Simulation summary

amorphous Zr40Al34Hf26 oxide / r2SCAN with HSE06's shift (remark: a learned potential made the glass) / calculated E_g (Tauc) 5.368 eV / refractive index at 633 nm 2.014
amorphous Ti13Te87 oxide / r2SCAN+rVV10 (remark: a learned potential made the glass) / optical relative permittivity ε_opt 4.75 / static relative permittivity 29.6
amorphous Si76B24 oxynitride with 5% N / r2SCAN+rVV10 (remark: a learned potential made the glass) / optical relative permittivity ε_opt 2.23 / static relative permittivity 3.91
amorphous Ga14Ge17Sb19S50 / HSE06 (remark: a learned potential made the glass) / calculated gap without tail states 2.093 eV
amorphous Mo59Ta29Ni12 / r2SCAN (remark: a learned potential made the glass) / gravimetric density 11.979 g/cc / average atomic coordination 12.78 / average bond length d_avg 2.876 angstrom / formation energy relative to the pure elements 0.182 eV/atom
amorphous Ge47Te23S30 / r2SCAN+rVV10 (remark: a learned potential made the glass; its conductivities tend to be high) / Cahill minimum lattice thermal conductivity at room temperature 0.37 W/(m K) / Cahill-Pohl lower limit to the thermal conductivity at high T 0.38 W/(m K) / speed of sound (longitudinal) 2.88 km/s / transverse elastic wave velocity 1.63 km/s
amorphous (La2O3)0.418(HfO2)0.582 / r2SCAN+rVV10 (remark: a learned potential made the glass) / average Born effective charge of Hf 4.75 e / average Born effective charge of La 4.13 e / average Born effective charge of O -2.58 e
amorphous Si63La24Ca13 oxide / r2SCAN (remark: a learned potential made the glass) / static relative permittivity 9.109
amorphous (In2O3)0.414(Ga2O3)0.31(SnO2)0.276 / r2SCAN+rVV10 (remark: a learned potential made the glass) / average Born effective charge of Ga 2.97 e / average Born effective charge of In 3.27 e / average Born effective charge of O -2.08 e / average Born effective charge of Sn 4.01 e
amorphous Ge9Si29As27Se35 / r2SCAN+rVV10 (remark: a learned potential made the glass; this method failed its lab check; its conductivities tend to be low) / Allen-Feldman thermal conductivity at room temperature 0.184 W/(m K) / thermal diffusivity α at room temperature 0.134 mm²/s
amorphous As40Te33Se27 / r2SCAN+rVV10 (remark: a learned potential made the glass) / optical relative permittivity ε_opt 12.1 / static relative permittivity 19.5
amorphous Ge22Te55Se23 / r2SCAN+rVV10 (remark: a learned potential made the glass; this method failed its lab check; its conductivities tend to be low) / Allen-Feldman thermal conductivity at 100 K 0.117 W/(m K) / Allen-Feldman thermal conductivity at 150 K 0.122 W/(m K) / Allen-Feldman thermal conductivity at 200 K 0.123 W/(m K) / Allen-Feldman thermal conductivity at 250 K 0.124 W/(m K) / Allen-Feldman thermal conductivity at 400 K 0.125 W/(m K) / Allen-Feldman thermal conductivity at 500 K 0.125 W/(m K)
amorphous Ti84Si9Nb7 oxide / r2SCAN+rVV10 (remark: a learned potential made the glass) / harmonic specific heat at 100 K 0.233 kJ/(kg K) / harmonic specific heat at 150 K 0.381 kJ/(kg K) / harmonic specific heat at 200 K 0.501 kJ/(kg K) / harmonic specific heat at 250 K 0.591 kJ/(kg K) / harmonic specific heat at room temperature 0.660 kJ/(kg K) / harmonic specific heat at 400 K 0.750 kJ/(kg K)
amorphous W50B40N10 (at.%) / r2SCAN (remark: a learned potential made the glass; this method failed its lab check) / total thermal conductivity (T = 100 K) 1.62 W/(m K) / total thermal conductivity (T = 150 K) 2.30 W/(m K) / total thermal conductivity (T = 200 K) 2.96 W/(m K) / total thermal conductivity (T = 250 K) 3.60 W/(m K) / total thermal conductivity (T = 400 K) 5.50 W/(m K) / total thermal conductivity (T = 500 K) 6.80 W/(m K)
amorphous Hf50Al37Ta13 oxide / r2SCAN+rVV10 (remark: a learned potential made the glass) / average Born effective charge of Al 3.07 e / average Born effective charge of Hf 4.90 e / average Born effective charge of O -2.29 e / average Born effective charge of Ta 5.62 e
amorphous (SnO2)0.761(In2O3)0.136(ZnO)0.102 / r2SCAN+rVV10 (remark: a learned potential made the glass) / harmonic specific heat at 100 K 0.160 kJ/(kg K) / harmonic specific heat at 150 K 0.237 kJ/(kg K) / harmonic specific heat at 200 K 0.298 kJ/(kg K) / harmonic specific heat at 250 K 0.343 kJ/(kg K) / harmonic specific heat at room temperature 0.375 kJ/(kg K) / harmonic specific heat at 400 K 0.417 kJ/(kg K)
amorphous Si36.36N18.18O45.45 (at.%), F_O center / HSE06 (remark: this method missed its lab check in oxides; a learned potential made the glass; HSE06 spreads holes too much in silica; only 3 of 6 sites gave a value) / standard deviation over sites of the vertical charge transition level above the VBM, charge 0 to +1 0.21 eV
amorphous (ZrO2)0.56(BaO)0.44 / r2SCAN+rVV10 (remark: a learned potential made the glass) / Cahill minimum lattice thermal conductivity at room temperature 0.72 W/(m K) / Cahill-Pohl lower limit to the thermal conductivity at high T 0.78 W/(m K) / speed of sound (longitudinal) 4.54 km/s / transverse elastic wave velocity 2.32 km/s
amorphous (In2O3)0.477(SiO2)0.328(Ga2O3)0.086(WO3)0.109 / r2SCAN+rVV10 (remark: a learned potential made the glass) / optical relative permittivity ε_opt 3.85 / static relative permittivity 13.4
Zn₀.₇₄Sn₀.₁₄Mg₀.₁₂O₁.₁₄ glass / r2SCAN (remark: a learned potential made the glass) / static relative permittivity 12.854
amorphous Al43Na29Si28 oxide / r2SCAN+rVV10 (remark: a learned potential made the glass) / harmonic specific heat at 100 K 0.322 kJ/(kg K) / harmonic specific heat at 150 K 0.487 kJ/(kg K) / harmonic specific heat at 200 K 0.620 kJ/(kg K) / harmonic specific heat at 250 K 0.727 kJ/(kg K) / harmonic specific heat at room temperature 0.814 kJ/(kg K) / harmonic specific heat at 400 K 0.940 kJ/(kg K)
amorphous (Al2O3)0.667(B2O3)0.238(ZrO2)0.095 / r2SCAN+rVV10 (remark: a learned potential made the glass) / harmonic specific heat at 500 K 0.998 kJ/(kg K) / harmonic specific heat at 600 K 1.06 kJ/(kg K)
amorphous Si0.88Mg0.12O0.595N0.857 / r2SCAN+rVV10 (remark: a learned potential made the glass) / average Born effective charge of Mg 2.14 e / average Born effective charge of N -2.26 e / average Born effective charge of O -1.92 e / average Born effective charge of Si 3.21 e
amorphous (SiO2)0.8(Al2O3)0.081(TiO2)0.119 / r2SCAN+rVV10 (remark: a learned potential made the glass) / gravimetric density 2.439 g/cc / Young's modulus 68.272 GPa / mean number of nearest neighbours around a cation 4.068 / average bond length d_avg 1.665 angstrom / formation energy relative to the pure elements -3.005 eV/atom